At the r2SCAN+U level, VSbO<sub>2</sub>Cl (No. 11) shows a cell volume per atom of 15.9 Å³ per atom.